{"compound": "La2N2Se", "space_group": "C2/c", "system": "CB electrons", "method": "HSE06+SOC", "Seebeck coefficient at 600 K (doping 1e+18 per cm³) [μV/K]": -636, "Seebeck coefficient at 600 K (doping 1e+19 per cm³) [μV/K]": -442, "Seebeck coefficient at 600 K (doping 1e+20 per cm³) [μV/K]": -269, "Seebeck coefficient at 600 K (doping 1e+21 per cm³) [μV/K]": -127}
{"compound": "K2TiS3", "space_group": "C2/c", "system": "electrons", "method": "r2SCAN+SOC", "Seebeck coefficient at 600 K (doping 1e+18 per cm³) [μV/K]": -694, "Seebeck coefficient at 600 K (doping 1e+19 per cm³) [μV/K]": -496, "Seebeck coefficient at 600 K (doping 1e+20 per cm³) [μV/K]": -298, "Seebeck coefficient at 600 K (doping 1e+21 per cm³) [μV/K]": -91}
{"compound": "NaH2AsO4·H2O", "space_group": "P21/m", "system": "hole transport", "method": "HSE06+SOC", "remark": "The holes are so heavy that they may hop rather than move in bands, which the calculation assumes", "Seebeck coefficient at 600 K (doping 1e+18 per cm³) [μV/K]": 837, "Seebeck coefficient at 600 K (doping 1e+19 per cm³) [μV/K]": 639, "Seebeck coefficient at 600 K (doping 1e+20 per cm³) [μV/K]": 441, "Seebeck coefficient at 600 K (doping 1e+21 per cm³) [μV/K]": 242}
{"compound": "Ag2CrO4 (silver(I) chromate)", "space_group": "Fd-3m", "system": "hole transport", "method": "r2SCAN+SOC", "remark": "The undoped crystal's own electrons and holes change the coefficient by 10 μV/K or more up to 10¹⁸ per cm³ at 900 K, and the second set's often at heavier doping and lower temperature too. Those values hang on the gap, and on giving electrons and holes the same relaxation time. r2SCAN usually makes a gap too narrow. HSE06 gives these bands a gap of 2.42 eV", "Seebeck coefficient at 600 K (doping 1e+18 per cm³) [μV/K]": 750, "Seebeck coefficient at 600 K (doping 1e+19 per cm³) [μV/K]": 552, "Seebeck coefficient at 600 K (doping 1e+20 per cm³) [μV/K]": 358, "Seebeck coefficient at 600 K (doping 1e+21 per cm³) [μV/K]": 186}